First-principles data

At the r²SCAN level, the a-P₂O₅/1L-MoS₂ insulator-semiconductor interface (remark: a learned potential made the glass; this method failed its lab check) shows a gate insulator density ρ_ins of 1.923 g cm⁻³ and an insulator's high-frequency relative permittivity ε∞ of 1.993.
According to r²SCAN, the largely disordered ScTi–a-HfO₂ interface, with 7 O/nm² at the interface (remark: a learned potential made the glass) has a separated-electrode WF of 3.252 eV.
According to r2SCAN+rVV10, Au(111) on Ta3N5(011) (pseudobrookite structure) has a vertical distance across the interface of 1.45 Å.
According to r2SCAN+rVV10, the cubic Si(111)/monoclinic MgMoO₄(110) interface has a shortest distance across the interface of 1.71 Å.
According to r2SCAN+rVV10 with dielectric-dependent hybrid r2SCAN band edges, F-43m BeTe(110) on I-42d ZnSnAs2(110) (remark: not checked against measurements) has a valence band offset ΔEv (positive if lower in the substrate) of -0.62 eV and a conduction band offset ΔEc (positive if lower in the substrate) of 1.48 eV.
At the r2SCAN+rVV10 level, P63/mmc Nb4AlC3(0001) on Ccce AuSn4(010) shows a work per unit area to separate the interface into two free surfaces of 3.07 J m⁻², a shortest distance across the interface of 2.92 Å and a work function of the film minus that of the substrate of 0.22 eV.
According to r2SCAN+rVV10, a Pb(111) coating on CoSi(110) has a reversible work per unit area to separate the interface into two free surfaces of 1.27 J m⁻², a Wad (capped at 2γ_metal) of 0.93 J m⁻², a contact angle θ of 0 degrees and a vertical distance across the interface of 1.85 Å.
According to r2SCAN+rVV10 with HSE06 band edges, tetragonal MoSi₂(001)/cubic ScNiBi(100) (remark: this method failed a lab check: a barrier's change between two metals on one substrate) has an Ec − EF at the interface of 0.23 eV and an EF − Ev at the interface of -0.02 eV.